First-principles data

formula & case & theory & nearest-neighbour distance d_NN of B (neighbour: Ga), charge -1 [Å] & displacement of B from the lattice site in charge state -1 [Å] \\
\hline
luzonite Ga₀.₇₅Al₀.₂₅As & B substituting for As, an ordered alloy & r2SCAN & 2.10 & 0.07 \\